First-principles data

Crystal, Symmetry, Case, Theory, Remark, N(E) within ~0.4 eV of E_F [states/eV per atom]
tetragonal Pt₂AgSe₄, I4₁/amd, "Ir atom occupying a Pt lattice site (Ir_Pt), site fraction 1/8", r2SCAN+SOC, -, 0.425
VMoMn4, F-43m, "neutral Mo vacancy, 24-atom cell", LDA, -, 1.392
tetragonal V₃Cu₂, I4/mmm, "Pd atom occupying a Cu lattice site (Pd_Cu), site fraction 1/10", r2SCAN+rVV10, -, 0.744
tetragonal TaCuGa₂, P4/mmm, "Hg atom occupying a Ga lattice site (Hg_Ga), site fraction 1/16", HSE06, -, 0.181
Pd4CuIn, C2/m, "Zn substituting for Pd (next to 2 Cu, 3 In and 7 Pd), 1 in 24", optB88-vdW, -, 0.440
trigonal HfTi₄Te₁₀, P3̄m1, "S atom occupying a Te lattice site (S_Te) (site 5 of 5), site fraction 1/30", optB88-vdW, -, 0.506
rhombohedral LiW₁₅, R3̄m, closely spaced dopants, r2SCAN, -, 0.459
orthorhombic LaPd₄Ga, Cmmm, "Pb atom occupying a Ga lattice site (Pb_Ga), site fraction 1/6", r2SCAN-L, -, 0.383
orthorhombic Sr₂Pt₃ZnGe₄, C222, "Si atom occupying a Ge lattice site (Si_Ge) (site 3 of 3), site fraction 1/12", HSE06, -, 0.329
Ti4CuBi2, C2/c, "neutral Ti-on-Bi antisite, 28-atom cell", PBEsol, -, 1.271
tetragonal CaAgAl₆, P4/mmm, "neutral Al on the Ca site (Al_Ca), 32-atom host supercell", r2SCAN-L, -, 0.277
Ta11TiAl3C9, Cm, far pair, MS-B86bl, -, 0.274
ZrTi2N4, Cmcm, -, MS0, -, 0.068
tetragonal CuGa₄Al, I4/mcm, -, r2SCAN, -, 0.301
Au3Ag2Bi3, P63/mcm, "Zn substituting for Ag, 1 in 8", r2SCAN, -, 0.364
monoclinic ZrTi₃Ge₃Si₅, P2, "Ga atom occupying a Ge lattice site (Ga_Ge) (next to 2 Ge, 7 Si, 3 Ti and 2 Zr), site fraction 1/9", PBEsol, -, 0.396
tetragonal SrNbIr, P4/nmm, -, OFR2, -, 0.807
monoclinic Zr₃SiGe₂, C2/c, -, TPSS, -, 0.366
1T-platinum(IV) selenide, P3̄m1, -, vdW-DF-cx, -, 0.272
hexagonal ZrCu₂Sn, P6₃/mmc, "Sc atom occupying a Zr lattice site (Sc_Zr), site fraction 1/8", r2SCAN, -, 0.186
TaMn4Rh, F-43m, "Cr substituting for Mn, 1 in 16", HISS, "doubtful: the average over energy may be far from the value at the Fermi level itself, and can even change the other way", 0.418
monoclinic CdSn₆ZnO₈, Pm, -, r2SCAN, -, 0.126
V2CS, R-3m, "neutral V vacancy, 28-atom cell", PBEsol, -, 0.625
Zr2ZnIn, P4/mmm, "neutral In interstitial, 32-atom cell", SG4, doubtful: a label or description may not fit the structure that was computed, 0.771